Computed values

| crystal | space group | system | theory | remark | result | lab value |
|---|---|---|---|---|---|---|
| monoclinic Rb₄NaVWO₄F₈ | Cm | - | r2SCAN+rVV10 | - | volumetric mass density 4.65 g/cm3; E_hull (compound itself excluded from the hull) -9 meV/atom; atomisation energy per atom 4.86 eV per atom | - |
| (100)-oriented tetragonal Ba₃SnS₅ surface | I4/mcm | - | r2SCAN meta-GGA | - | surface energy per unit area 0.5 J/m2 | - |
| Sr3CuO2(O2)2 | P21/c | - | r2SCAN+U | - | V/N 15 Å³/atom | - |
| monoclinic K₂MgSn | P2₁/m | - | r2SCAN meta-GGA | - | enthalpy of formation -0.2 eV per atom | - |
| orthorhombic Ba₁₆Ag₁₆Sb₁₅P | Amm2 | no spin | HSEsol | - | V/N 30 Å³/atom | - |
| tetragonal LiMg₄Pd₂Pt₄Tl | P4/nmm | - | r2SCAN meta-GGA | - | enthalpy of formation -0.7 eV per atom | - |
| cubic MgCo₈Al₇ | Pm3̄m | - | r2SCAN meta-GGA | - | incompressibility 187 GPa | - |
| tetragonal TiWBi | P4/nmm | - | r2SCAN meta-GGA | the magnetic order is undecided | net magnetic moment μ 0.1 μ_B/atom | - |
| cubic LuScPd₂ | Fm3̄m | neutral palladium vacancy (VPd), Pd-rich | r2SCAN meta-GGA | - | defect formation energy 2.1 eV | - |
| tetragonal RbY₂Au₄ | I4/mmm | - | r2SCAN meta-GGA | - | net magnetic moment μ 0.0 μ_B/atom | - |
| (101̄7)-oriented rhombohedral LaMg₂Ni₉ surface | R3̄m | - | r2SCAN meta-GGA | - | surface energy per unit area 1.9 J/m2 | - |
| SnICl | Pca21 | (100) surface | r2SCAN+rVV10 | - | surface energy per unit area 0.2 J/m2 | - |
| rhombohedral W₆MoSi₁₄N₂₈ | R3 | - | r2SCAN+rVV10 | - | volumetric mass density 6.54 g/cm3; E_hull (compound itself excluded from the hull) 2 meV/atom; atomisation energy per atom 6.43 eV per atom | - |
| monoclinic Ag₁₈AuHg₃In₆ | C2/m | - | r2SCAN meta-GGA | - | net magnetic moment μ 0.0 μ_B/atom | - |
| (010)-oriented monoclinic AgScV₂O₇ surface | P2₁/c | slab: large | the study of adsorption in HSE06 (starting from r2SCAN's structures) | - | energy of adsorption of OH from the Heyd–Scuseria–Ernzerhof (HSE06) functional 1.57 eV | - |
| rhombohedral KTa₄C₃N₂ | R3̄m | - | r2SCAN meta-GGA | - | volumetric mass density 11.33 g/cm3; E_hull (compound itself excluded from the hull) 50 meV/atom; atomisation energy per atom 7.29 eV per atom; N(EF) 0.27 per eV per atom | - |
| (105)-oriented tetragonal Ni₂Pd₃Pt₅ surface | P4/mmm | - | r2SCAN meta-GGA | - | surface energy per unit area 1.7 J/m2 | - |
| rhombohedral NaSr₂Zr₄Zn₁₂ | R3m | - | r2SCAN+rVV10 | - | enthalpy of formation -0.3 eV per atom | - |
| monoclinic CsV₃O₈ | P2₁/m | - | HSE06 hybrid DFT | - | calculated band-gap energy 3.5 eV | - |
| (101̄1)-oriented rhombohedral Zr₂BeB₃ surface | R3̄ | - | r2SCAN meta-GGA | - | surface energy per unit area 3.0 J/m2 | - |
| tetragonal Pd₃Au₂Hg₂Cd₄ | I4/mmm | - | r2SCAN meta-GGA | - | volumetric mass density 12.88 g/cm3; E_hull (compound itself excluded from the hull) 38 meV/atom; atomisation energy per atom 2.48 eV per atom; N(EF) 0.31 per eV per atom | - |
| (112̄0)-oriented LiNbO3-type MgGeO₃ surface | - | - | r2SCAN meta-GGA | - | surface energy per unit area 1.5 J/m2 | - |
| hexagonal La₃Ni₂RhZn₃ | P6̄2m | - | r2SCAN meta-GGA | - | volumetric mass density 7.63 g/cm3; atomisation energy per atom 3.88 eV per atom; N(EF) 0.644 per eV per atom | - |
| Co2FeAl | P4/mmm | (102) surface | r2SCAN meta-GGA | - | workfunction 4.9 eV | - |
| monoclinic Cs₂Cu₄ScReTe₄Se₄ | C2 | - | HSE06 hybrid DFT | - | calculated band-gap energy 0.8 eV | - |
| rhombohedral Ba₉W₇O₂₇ | R3̄m | - | r2SCAN meta-GGA | - | highest magnetic moment on any atom 0.65 μB; magnetic polarization J 0.00 T; magnitude of the spin polarization at the Fermi level 0.00 % | - |
| (100)-oriented monoclinic Ga₂AlIrO₆ surface | P2₁/m | - | the study of adsorption in HSE06+D4 (starting from r2SCAN's structures) | at this coverage | H adsorption energy (HSE06+D4) 1.72 eV | - |
| tetragonal CuGeO₃ | P4₂/nmc | - | r2SCAN+U+rVV10 | - | incompressibility 99 GPa | CuGeO3 (Pmma): bulk modulus = 40 GPa |
| NaGa5O8 | P4332 | - | HSE06 hybrid DFT | - | V/N 10 Å³/atom | - |
| tetragonal Pd₂Cu₃Hg₂ | I4mm | - | r2SCAN meta-GGA | - | net magnetic moment μ 0.0 μ_B/atom | - |
| In3N2 | P3m1 | - | r2SCAN+rVV10 | - | mean surface energy of the equilibrium morphology 0.84 J/m2; dominant facet family's share of the equilibrium crystal shape (ECS) area 55 %; particle flatness (Wulff model) 2.31; elongation of the equilibrium crystal shape 1; formation energy E_f of 5 nm NPs 0.057 eV per atom | - |
| monoclinic InGa₅Se₄S₂ | Cm | - | r2SCAN+rVV10 | - | shear modulus μ 17 GPa; Young's modulus of elasticity 42 GPa | - |